a-InGaZnO4 (cooling rate 270 K/ps), O atom (bonded to 1 In and 2 Ga at 1.88 to 2.17 Å), quenched sample no. 5, free of defects by r2SCAN with semicore states (remark: such values missed their lab check; a learned potential made the glass) -> C_Q(¹⁷O) 4.78 MHz